* AgAlZr2 (#123), ε_[110] = +1%, uniaxial: r²SCAN Fermi-surface average of v_F 3.590 10⁵ m/s, strain energy per atom 0.493 meV atom⁻¹, uniaxial stress (tension positive) 1.005 GPa
* Cu2SbTe (#187): LDA (VWN) (remark: doubtful) Fermi-surface average of v_F 7.989 10⁵ m/s
* GaPdZr (#187), lattice fixed to that of NbPdGa: HSE06 Fermi-surface average of v_F 5.988 10⁵ m/s
* GaIrMgSr (#160): r2SCAN-L (remark: doubtful) Fermi-surface average of v_F 4.388 10⁵ m/s